Computed values

## SiHI₂ adsorbate on (021)-oriented C49 TiSi₂ terminated by its Si plane (lattice constants a < c < b)
rev-vdW-DF2 results
remark: the surface itself rearranges; some starts fell apart, so it may be short-lived
smallest bond length between I of the adsorbate and Ti of the surface: 2.80 angstrom
smallest bond length between I of the adsorbate and Si of the surface: 2.65 angstrom
minimum Si(ads)-Si(surf) bond distance: 2.34 angstrom
smallest bond length between Si of the adsorbate and Ti of the surface: 2.54 angstrom
longest intra-adsorbate I-Si bond length: 2.94 angstrom
d(Si–H) in the adsorbate: 1.50 angstrom